DFT results

Within MACE-MPA-0 (machine-learned potential), a (10-10)-oriented surface of AuCuSn2 [P-3m1, trigonal] (14.7 Å thick) is found to have a surface formation energy of 0.54 J/m2. A (010)-oriented surface of α-gallium (15.3 Å thick) was studied in DFT-LDA (remark: doubtful), where its mean density of states in a window of roughly ±0.2 eV centred on E_F equals 0.464 states/eV per atom. Within GGA-PBEsol, B3 magnesium oxide (remark: doubtful: it includes the strain energy of another functional's geometry) is found to have an E_form of -2.64 eV/atom. In experiments on MgO (fcc, Fm-3m), the formation enthalpy is -143.84 kcal/mol (298 K). A (110)-oriented surface of zincblende gallium arsenide (6.1 Å thick) was studied in r²SCAN (remark: doubtful: it includes the strain energy of another functional's geometry), where its surface formation energy equals 0.76 J/m2. In the lab, the (110) surface of GaAs (F-43m) shows a surface energy of 0.76 J/m² (single crystal, (110) face, double cantilever beam). Within r²SCAN, CaFCl [P6_3/mmc, hexagonal] is found to have a calculated band gap E_g of 6.20 eV. Within GGA-PBEsol, neutral V_Hf in ordered Hf0.5Ti0.5N [P4/mmm, tetragonal] (32-atom supercell) is found to have an average outward breathing displacement of the defect's nearest neighbours of 0.015 angstrom and a largest displacement magnitude among host-lattice atoms of 0.105 angstrom. Within PBE+D3(BJ), a (11-20)-oriented surface of InGa2P3 [P3m1, trigonal] (7.9 Å thick) is found to have an ionization potential of 5.17 eV. ordered Ta0.5Nb0.5P [P-6m2, hexagonal] was studied in WC, where its mean density of states in a window of roughly ±0.4 eV centred on E_F equals 0.233 states/eV per atom. Within HSE06+D3(BJ), a (11-20)-oriented surface of Be2BiI [P3m1, trigonal] (10.3 Å thick) (remark: doubtful: the cells may differ in a second way, such as a distortion that only some of them made, so their differences needn't come from the stated change) is found to have a CBM depth below vacuum of 3.21 eV. A nanosheet of 1T-tin disulfide (4-layer stack) was studied in PBE+D3(BJ), where its harmonic average of the effective mass of holes over crystal directions equals 1.948 m0. Within RPBE, a (110)-oriented surface of MnZnPd2 [Pmmm, orthorhombic] (9.0 Å thick) is found to have a mean density of states in a window of roughly ±0.2 eV centred on E_F of 0.391 states/eV per atom, a spin polarisation in the vicinity of the Fermi level of -18.39 % and a largest single-site spin moment (m_max) of 4.055 μB. Within GGA-PBEsol, a (010)-oriented surface of Ta3CN2 [Ama2, orthorhombic] (9.1 Å thick) is found to have a mean density of states in a window of roughly ±0.2 eV centred on E_F of 0.492 states/eV per atom. N_C (site 3 of 3) in WTi4C5 [R-3m, rhombohedral] (doped with 20% nitrogen) was studied in GGA-PBE, where its mean density of states in a window of roughly ±0.4 eV centred on E_F equals 0.313 states/eV per atom. Neutral V_Mg in Mg2HgZnO4 [Amm2, orthorhombic] (32-atom supercell) was studied in WC, where its net spin magnetization integrated over the cell equals 2 μB and its largest single-site spin moment (m_max) equals 0.341 μB. A sheet of AuBr [P42/ncm] (4 layers) was studied in MS2, where its CBM depth below vacuum equals 3.51 eV. Si_As (site 5 of 6) in GaB5As6 [Cm, monoclinic] (sublattice concentration 1/18) was studied in r²SCAN, where its calculated largest energy gap near the Fermi level equals 0.508 eV and its calculated energy gap between occupied and unoccupied states equals 0.000 eV. Within GGA-PBE, Co3Cu3Cd2N2 [P-4m2] is found to have an E_form of 0.18 eV/atom. Ta3NbN4Br4 [P3m1] was studied in SCAN (remark: doubtful: it includes the strain energy of another functional's geometry), where its mixing enthalpy with respect to P3m1 NbNBr and P3m1 TaNBr equals 34.02 meV/atom. A neutral F vacancy in RbNaF2 [R-3m] (28-atom cell) was studied in r²SCAN, where its net spin magnetization integrated over the cell equals 1.001 μB and its largest single-site spin moment (m_max) equals 0.028 μB. Nb_Ti in Hf2ZrTi2N5 [C2/m, monoclinic] (sublattice concentration 1/6) was studied in GGA-PBE (remark: doubtful: it includes the strain energy of another functional's geometry), where its ΔE_sub equals 1.28 eV. Within DFT-LDA, a (11-20)-oriented surface of AlBN2 [R3m, rhombohedral] (7.2 Å thick) is found to have a CBM depth below vacuum of 3.22 eV. Within GGA-PBE, a slab cut parallel to the (010) plane of iron monoboride (thickness ≈ 7 Å, Mn substituted for the outermost Fe) is found to have a work function φ of 4.59 eV. GdRuPdSi2 [I-4m2, tetragonal] was studied in GGA-PBE, where its compression modulus equals 143 GPa. Neutral V_Br in Mg2AsBr [R3m, rhombohedral] (28-atom supercell) was studied in GGA-PBEsol, where its average outward breathing displacement of the defect's nearest neighbours equals -0.157 angstrom and its largest displacement magnitude among host-lattice atoms equals 0.207 angstrom.